DFT (r2SCAN) run on Au2SrSi2 (I4/mmm), lattice fixed to that of SrCu2Si2 finished: calculated band gap = 0.00 eV
r²SCAN+SOC run on CuRuWNb (Pmm2) finished: calculated band gap = 0.00 eV
TPSS run on HgMg3O4 (Pmmm) finished: calculated band gap = 0.22 eV
rVV10 run on HfWS2Se2 (R3m) finished: calculated band gap = 0.00 eV
hybrid DFT (HSE06) run on Cr5Mo3 (P4/mmm) finished: calculated band gap = 0.00 eV
MS1 run on Al2TaNb (Cmmm) finished: calculated band gap = 0.00 eV
DFT (r2SCAN) run on CoSi (Pnma), +2.4% (001) biaxial strain, out-of-plane dimension fixed finished: calculated band gap = 0.00 eV
hybrid DFT (HSE06) run on AlGaB2P4 (Amm2) finished: calculated band gap = 1.40 eV
hybrid DFT (HSE06) run on GaInPSb (P21/m) finished: calculated band gap = 0.00 eV
DFT-PBEsol run on GaNa2F5 (P4/mmm) finished: calculated band gap = 5.14 eV
hybrid DFT (HSE06) run on Ag2Sr2Se3 (C2/m) finished: calculated band gap = 1.77 eV
DD-RSH-CAM run on CaF2 (Fm-3m) finished: calculated band gap = 13.56 eV; vs expt.: band gap = 12.0 eV (approximate value)